Simulation summary

Cd2Mg3S2Te3 in R3m, -1% biaxial strain in the (0001) plane
functional: r²SCAN
elastic strain energy: 1.479 meV atom⁻¹
mean in-plane normal stress in the tension-positive convention: -0.800 GPa

monoclinic Ga3Al2As3P2 in Cm, #8, +2.25% [001]/[010] shear strain
functional: GFN1-xTB (tight binding)
elastic strain energy: 1.493 meV atom⁻¹
shear stress: 0.953 GPa

Ga2Se2S in Cm, -4.5% biaxial strain in the (100) plane
functional: PET-OMAD-S+D3(BJ) (machine-learned potential)
elastic strain energy: 41.67 meV atom⁻¹
mean in-plane normal stress in the tension-positive convention: -7.397 GPa

rhombohedral InTe in R-3m, #166, (0001) plane strained biaxially by -1.6%
functional: rev-vdW-DF2
elastic strain energy: 3.809 meV atom⁻¹
mean in-plane normal stress in the tension-positive convention: -0.965 GPa